Simulation summary

formula; space group; case; functional; remark; result
H atom elimination from FeH(CO)2 upon gas-phase electron capture to leave the Fe(CO)2⁻ anion; -; -; r2SCAN-D4//ωB97X-D3(BJ); "not checked against measurements; a ground state's spin is unsure"; 0 K thermochemical threshold energy 1.30 eV
InGaZnO4; P2/m; S on O's site, with its cations ordered, on the O site with 2 Ga + 2 Zn neighbours at a mean 2.03 Å, net spin 1 μB at charge +1 and 0 μB at charge 0, in a metastable form at charge 0; DD-r2SCAN; "one charge is never the lowest (negative U); such values missed their lab check"; "vertical optical emission energy, conduction band to defect, charge +1 before capture 1.88 eV; vertical photoionization energy for electron emission from charge state 0 3.45 eV; Eem for hole capture at q = 0 (vertical, if radiative) 0.63 eV; vertical absorption energy for exciting a valence band electron to the defect at charge +1 2.20 eV"
gas-phase dissociative ionization e⁻ + SiCpH3 → SiH3⁺ + Cp + 2 e⁻; -; -; r2SCAN-D4//ωB97X-D3(BJ); not checked against measurements; 0 K thermochemical threshold energy 11.05 eV
isolated neutral As–La atom pair; -; lowest-energy electronic solution found, vs. two non-interacting atoms; scalar-relativistic LDA; not checked against measurements; "interaction energy ΔE_int at 1.3 Å 62.20 eV; interaction energy ΔE_int at 1.4 Å 40.73 eV; interaction energy ΔE_int at 1.5 Å 25.90 eV; interaction energy ΔE_int at 1.6 Å 15.56 eV; interaction energy ΔE_int at 1.8 Å 3.733 eV; interaction energy ΔE_int at 2 Å -1.730 eV"
S on Te's site in free-standing monolayer 2H-MoTe2; -; -; HSE06; "a lower bound, as the guest's own compounds aren't counted; not checked against measurements"; "defect formation energy in the neutral charge state, Mo-rich limit, α-S reference -1.34 eV; defect formation energy in the neutral charge state, Te-rich limit, α-S reference -0.84 eV"
amorphous InGaZnO_x (In/Ga/Zn molar ratio 3/1/1); -; "O atom (of a hydroxyl; neighbours Zn at 2.01 Å (which has 4 O), In at 2.13 Å (6 O), In at 2.63 Å (5 O); H at 0.973 Å; 0.97 Å from the defect) at interstitial H (charge -1; as a hydroxyl; nearest metals In at 2.5 Å, Zn at 2.7 Å, In at 2.7 Å, In at 2.8 Å and In at 3.1 Å)"; r2SCAN ΔSCF; "a learned potential made the glass; it may ionize in a larger cell; metals trap two of the electrons, and in HSE06 such forms are almost never as stable as charge +1; includes a lasting rearrangement of the glass; without the cell's charged background, about 0.2 eV higher per unit of positive charge"; EB(O 1s) − ⟨EB(O 1s, defect-free film)⟩ 0.79 eV
the gas-phase dissociation AlI3⁺ → AlI2⁺ + I; -; -; ωB97M-V//ωB97X-D3(BJ); not checked against measurements; ΔE of dissociation at 0 K 1.07 eV
protonolysis reaction HfI4(g) + N2H4(g) → Hf(NH2NH)I3(g) + HI(g); -; -; ωB97M-V//ωB97X-D3(BJ); this method missed its lab check on transition metals' reaction enthalpies; "reaction enthalpy ΔHr (298 K) -8.7 kJ/mol; Gibbs free energy of reaction at 100 °C and 1 bar -9.2 kJ/mol; Gibbs free energy of reaction at 200 °C and 1 bar -9.9 kJ/mol; Gibbs free energy of reaction at 300 °C and 1 bar -10.9 kJ/mol; Gibbs free energy of reaction at 400 °C and 1 bar -12.1 kJ/mol"
amorphous Ga2O3; -; "Ga atom (bonded to 4 O; 3.76 Å from the defect) at an O vacancy (charge 0; the missing O was bonded to 3 Ga; nearest metals Ga at 1.5 Å, Ga at 1.6 Å, Ga at 2.2 Å, Ga at 3.4 Å and Ga at 3.5 Å)"; LAK on r2SCAN geometries; "such values missed their lab check; a learned potential made the glass"; C_Q (e²qQ/h) of ⁷¹Ga 9.7 MHz
HCOOH* → HCOO* + H* on Rh(111) precovered with 6.0 CO/nm²; -; in-plane cell area 1.01 nm²; rev-vdW-DF2; this method missed its lab check on clean surfaces' barriers; "energy barrier for the surface reaction from the adsorbed initial state 0.59 eV; reverse Ea relative to isolated adsorbed products 0.98 eV"
H3O⁺-promoted hydrolysis of the Si–N bond of the Si3N4 model cluster Si(NH2)2(OH)-NH2 in water; -; 3 additional explicit H₂O, etchant at 1 mol L⁻¹, alternative pathway (associative) rather than the lowest found; LC-ωPBE-D3(BJ)/SMD//B3LYP-D4; "this method missed its lab check; a structure keeps a stray imaginary mode; ωB97M-V's Si-N barriers are far below those from measured etch rates"; ΔG‡(25 °C, largest rise from reactants or any earlier minimum) 38.7 kJ/mol
F* on Mo(110) with 6.2 pre-adsorbed O* per nm²; -; in-plane cell area 1.12 nm²; rev-vdW-DF2; -; smallest bond length between F of the adsorbate and Mo of the surface 2.13 Å
HfO2 in the antipolar Pbca structure, dual-substituted on the cation sublattice with 3.12% Y and 3.12% Nb; -; zero pressure, one Hf30YNbO64 SQS; r2SCAN+rVV10; -; "effective coordination number of Y 6.9; average length of bonds to Y 2.259 Å; effective coordination number of Hf 6.8; average length of bonds to Hf 2.134 Å; effective coordination number of Nb 6.6; average length of bonds to Nb 2.050 Å"
non-crystalline SiO2 with 4.1 surface OH groups per square nanometer; -; "reaction Mo(CO)6 → Mo(CO)5* + CO at a full inhibitor layer of pivalic acid (bound by tBuCOOH + OH* → C5H9O2* + H2O; 2.8 per nm²), less one molecule per cell,, cell footprint 1.45 nm², gas pressure set to 10 Pa"; transition-state theory on optB88-vdW//r2SCAN+rVV10; "not checked against measurements; one patch of a glass that a learned potential made; the slab has a lower form; with estimated vibrations"; common logarithm of the forward reaction rate coefficient (per second, from the adsorbed state) at 250 °C -0.3
TiAl; P4/mmm; free-standing 0.42 nm thick (110) film, indices of the four-atom cell, 3 atomic layers, both faces Al-terminated, 300 K, current along [1-10]; RPBE on rescaled r2SCAN geometries; not checked against measurements; "ballistic-limit G/W 4.20 G₀/nm; ballistic conductance per unit area 0.764 ×10¹⁵ S/m²; ballistic conductance per area normalized to the bulk value 0.907; σ/σ_bulk (same constant τ) 1.10"
wurtzite AlN with Gd on 25% of the cation sites; -; stress-free, one quasi-random Al36Gd12N48 cell; HSE06; -; open-circuit LA velocity along c, vL^D 7.65 km s⁻¹
the gas-phase dissociative ionization e⁻ + Ag(C2H4) → Ag⁺ + C2H4 + 2 e⁻; -; -; B2GP-PLYP-D3(BJ)//ωB97X-D3(BJ); not checked against measurements; 0 K thermochemical threshold energy 7.67 eV
interstitial O2 in a-InGaZnO with In:Ga:Zn = 5:1:3; -; -; HSE06; "a learned potential made the glass; not checked against measurements, and a related check on crystals missed; the sites that gave a value needn't be typical"; site-to-site standard deviation of the 0/-2 thermodynamic transition level (sites beside voids) 0.34 eV
amorphous indium zinc oxide with an atomic In:Zn ratio of 1:1; -; "In atom (with a share of the trapped electrons; neighbours O at 2.14, 2.17, 2.28, 2.28 and 2.43 Å; nearest metal Zn at 2.78 Å; 1.8 Å from the defect) at an O vacancy (charge 0; the missing O was bonded to 2 In and 1 Zn; nearest metals In at 1.7 Å, Zn at 1.7 Å, In at 1.8 Å, Zn at 3.4 Å and Zn at 3.5 Å)"; r2SCAN; "such values missed their lab check, which had only other elements; a learned potential made the glass"; "C_Q (e²qQ/h) of ¹¹⁵In 216 MHz; EFG asymmetry parameter η 0.63"
hexagonal BN; -; substitutional Ce impurity at the B site, each chemical potential set to the energy per atom of the pure element; r2SCAN+rVV10 with HSE06 band edges; "not converged with the cell's size; not checked against measurements"; "E_form (EF at midgap) 3.88 eV; favoured charge state with the Fermi energy at the middle of the band gap 0.00 e"
Ir; #225; S hopping between interstitial positions, at the highest-energy saddle point for 3D diffusion, S coordinated by 4 Ir; r2SCAN; -; "shortest S-Ir interatomic distance 2.02 Å; distance between the S atom and the closest Ir site of the perfect lattice 1.58 Å; jump length λ of the sulfur atom 1.67 Å"
substitutional Nb at the W site in a freestanding 2H-WSe2 monolayer under a tensile biaxial strain of 4%; -; -; r2SCAN+rVV10; not checked against measurements; formation energy for q = 0, chemical potentials from bcc Nb and bcc W -1.37 eV
Cr single atom + V_S(top) + V_S(bottom), same column, in free-standing 1H-WS2 monolayer; -; -; r2SCAN+rVV10; "not checked against measurements; assumes that the spin changes freely"; permeation barrier across the sheet, referenced to the landing site 3.71 eV
gas-phase dissociation Ti(vinyl)Cl3⁻ → Ti(vinyl)Cl2⁻ (rearranged) + Cl; -; -; ωB97M-V//ωB97X-D3(BJ); "not checked against measurements; unsure, as CCSD(T) disagrees"; ΔE of dissociation at 0 K 4.80 eV
gas-phase ion-pair formation e⁻ + SeH(OtBu) → SeH⁻ + OtBu⁺ (rearranged) + e⁻; -; -; r2SCAN-D4//ωB97X-D3(BJ); not checked against measurements; 0 K thermochemical threshold energy 5.87 eV
H-free amorphous silicon oxycarbide with 9 at.% C (Si42C10O64 model); -; reaction Si-O + H2 → Si-H + H-O of one molecule with one Si-O bond, at one 1.68 Å bond picked for a low product, with the attacked Si bonded to 3 O and 1 C, and the leaving O to 2 Si at an angle of 125° to the bond, in the product; r2SCAN+rVV10; the glass is a bond-switching model; "Si–O distance (attacked atom to leaving atom) 3.46 Å; distance from the molecule-derived attacking H to the attacked Si site 1.46 Å; distance of the transferred hydrogen from the incoming molecule's attacking hydrogen 1.97 Å; O···H distance (leaving atom to transferred atom) 0.96 Å"
t-phase HfO2 (P42/nmc) with 25 cation % Zr filled layer by layer into adjacent cation planes stacked along [100] of the polar phase; -; σ = 0, Hf24Zr8O64 supercell; r2SCAN+rVV10; -; "shortest pseudocubic lattice parameter 5.055 Å; intermediate axis length of the pseudocubic unit cell 5.055 Å; longest pseudocubic axis 5.184 Å"
gaseous Ga(NH3)⁺; -; singlet, cation of: amminegallium; ωB97X-D3(BJ); -; "Ga partial atomic charge (Hirshfeld) 0.67 e; net charge on the ammine ligand from Hirshfeld population analysis 0.33 e"
Si(111) with a single hydrogen atom chemisorbed on each first-layer silicon atom; -; etch step (*Si)SiBr3 + HCl(g) → *SiH + SiBr3Cl(g) (HCl breaking the last Si-Si back bond), simulation cell of 1.15 nm²; HSE06-D3(BJ)//r2SCAN+rVV10; r2SCAN+rVV10 missed its lab check on barriers; "activation energy Ea with respect to the adsorbed reactant state 2.37 eV; TS energy relative to isolated reactants 2.12 eV; Ea,rev (from adsorbed products) 2.53 eV; maximum energy increase from any state to any later state along the reaction path, counting desorption 2.37 eV"
Cu; #225; freestanding 0.88-nm-thick (110)-oriented thin film, 7 atomic layers thick, [1-10] transport at 300 K, states projected onto atom-centered spheres; r2SCAN; -; "G_layer/G_total (ballistic, layer 1 from the top) 14.2 %; G_layer/G_total (ballistic, layer 2 from the top) 14.0 %; G_layer/G_total (ballistic, layer 3 from the top) 15.2 %; G_layer/G_total (ballistic, layer 4 from the top) 13.2 %; G_layer/G_total (ballistic, layer 5 from the top) 15.1 %; G_layer/G_total (ballistic, layer 6 from the top) 14.0 %"
ordered Si0.5Ge0.5; #216; germanium recoil atom, struck atom bonded to 4 Si, 17.2 eV transferred, single event, 144 atoms per cell, 0 K, initial momentum along [0.32 -0.48 1], 26° off the direction to a bonded atom, Si lying 2.2 Å downrange at a lateral offset of 1.1 Å; HSE06 on r2SCAN geometries; not checked against measurements; highest potential energy of any trajectory frame, referenced to the ideal crystal 15.46 eV
clean TiN(100); -; reaction Ru(dmbd)(CO)3 → Ru(CO)3* + dmbd* (Ru(dmbd)(CO)3 = tricarbonyl(2,3-dimethylbutadiene)ruthenium), A = 1.16 nm² per cell; optB88-vdW//r2SCAN+rVV10; "r2SCAN+rVV10 missed its lab check on barriers; from a constrained structure, not a true saddle"; "reaction barrier from the adsorbed state 0.60 eV; ETS relative to the separated reactants -0.92 eV"